Sc<sub>2</sub>AlGaN<sub>4</sub> (space group P4/mmm, No. 123), superlattice with a 3 + 3 repeat
functional: DFT-PBE
ρ: 4.790 g/cm3
average nearest-neighbor distance: 2.163 angstrom
lattice parameter a: 3.091 angstrom
lattice parameter c: 26.41 angstrom
mean separation ⟨d⟩ between gallium and its 6 closest neighbors: 2.210 angstrom
mean separation ⟨d⟩ between aluminum and its 6 closest neighbors: 2.172 angstrom

NbAl5 (space group P6322)
functional: DFT-PBEsol
formation energy per atom: -0.21 eV per atom